Simulation summary

We ran DFT (r2SCAN) on the neutral V_{Se} defect (site 5 of 8) in ordered NbW0.5Mo0.5Se4 [P1] (24 atoms per supercell) (remark: doubtful: the average over energy may be far from the value at the Fermi level itself, and can even change the other way) and found that its density of states within about 0.4 eV of the Fermi level is 0.335 states/eV per atom.
We ran DFT (LDA) on the neutral V_{Fe} defect in UFe3B2 [P6/mmm] (36 atoms per supercell) and found that its density of states within about 0.4 eV of the Fermi level is 0.893 states/eV per atom.